With SevenNet-l3i5 (machine-learned potential), we obtain for ordered Al0.5Ga0.5B2 (Fmm2, #42) a highest zone-centre vibration of the computed cell of 925.2 cm⁻¹ and an energy relative to the Immm order of -29.06 meV/atom.

With r2SCAN, we obtain for Ga3Ir2Mg2 (C2/m, #12) (-2.4% (001) biaxial strain) a calculated band gap of 0.0 eV.